Computed values

## Ga2Sc3Zn (space group P-3m1), (01-11) surface
r2SCAN meta-GGA results
surface energy: 1.5 J/m2

## Ba6O8Zr (space group Fm-3m), (111) surface
r2SCAN meta-GGA results
surface energy: 0.7 J/m2

## AlHg2LiSe4 (space group I-4), (102) surface
r²SCAN+rVV10 results
surface energy: 0.5 J/m2

## antiperovskite OSnSr3 (space group Pm-3m), (100) surface
r2SCAN meta-GGA results
surface energy: 0.9 J/m2

## SSe47Si24 (space group P1), (10-1) surface
r²SCAN+rVV10 results
surface energy: 0.1 J/m2

## NbPRh (space group Pnma), (013) surface
r2SCAN meta-GGA results
surface energy: 2.0 J/m2

## GeS4Zn2 (space group I-4), (001) surface
r2SCAN meta-GGA results
surface energy: 0.6 J/m2

## Ba3FeNb2O9 (space group P-3m1), (001) surface
r2SCAN meta-GGA results
surface energy: 0.9 J/m2

## PdGa15Ge4Sb8Te4 (space group Cm), (10-1) surface
r²SCAN+rVV10 results
surface energy: 0.7 J/m2

## O6Sc2Sr3 (space group I4/mmm), (100) surface
r2SCAN meta-GGA results
surface energy: 0.9 J/m2

## Fe8Co (space group I4/mmm), (101) surface
r2SCAN meta-GGA results
surface energy: 2.6 J/m2

## Fe4Si4Zr3 (space group Immm), (012) surface
r2SCAN meta-GGA results
surface energy: 2.1 J/m2

## ZrTeS (space group P21/m), (001) surface
r²SCAN+rVV10 results
surface energy: 0.1 J/m2

## BaO2Sn (space group P21/c), (010) surface
r2SCAN meta-GGA results
surface energy: 0.2 J/m2

## BiCaSe4Y (space group P2/m), (001) surface
r2SCAN meta-GGA results
surface energy: 0.5 J/m2

## BiInSn3 (space group P21/m), (101) surface
r²SCAN+rVV10 results
remark: perhaps lowered by a distortion
surface energy: 0.5 J/m2

## AlCu3Se4 (space group I-42m), (102) surface
r²SCAN+rVV10 results
surface energy: 0.6 J/m2

## NiPt8 (space group I4/mmm), (411) surface
r2SCAN meta-GGA results
surface energy: 1.8 J/m2

## Zr3O2 (space group R-3c), (10-10) surface
r2SCAN meta-GGA results
surface energy: 1.9 J/m2

## Mn2Al2Ge (space group C2/m), (11-1) surface
r2SCAN meta-GGA results
surface energy: 1.2 J/m2

## L12 MgAg3 (space group Pm-3m), (100) surface
r2SCAN meta-GGA results
surface energy: 1.0 J/m2

## BeGa2S4 (space group I-42m), (103) surface
DFT (PBEsol) results
surface energy: 0.6 J/m2

## Be4V (space group I4/mmm), (114) surface
r2SCAN meta-GGA results
surface energy: 2.5 J/m2

## Ca2O4Zr (space group Pbam), (101) surface
r2SCAN meta-GGA results
surface energy: 1.2 J/m2

## ZrCdZn2 (space group P4/mmm), (101) surface
r2SCAN meta-GGA results
surface energy: 1.5 J/m2

## AgO8RuS2 (space group C2/m), (001) surface
r2SCAN meta-GGA results
remark: may be polar
surface energy: 0.7 J/m2

## SmPd2Al3 (space group P6/mmm), (20-21) surface
r2SCAN meta-GGA results
surface energy: 1.6 J/m2

## YSGG (YSGG), (100) surface
r2SCAN meta-GGA results
remark: may be polar
surface energy: 2.1 J/m2

## TcV (space group Pm-3m), (310) surface
r2SCAN meta-GGA results
surface energy: 3.5 J/m2

## cubic perovskite KO3Pa, (110) surface
r2SCAN meta-GGA results
surface energy: 1.1 J/m2

## ordered PbZr0.4Ti0.6O3 (space group Cm), (113) surface
r2SCAN meta-GGA results
surface energy: 1.0 J/m2

## Tb2Ir2Pb (space group C2/c), (11-3) surface
r2SCAN meta-GGA results
surface energy: 1.2 J/m2